Computed values

At the MACE-MPA-0 (machine-learned potential) level, monoclinic Ga3AlSbN3 [Pm] shows an E_f of -0.35 eV/atom.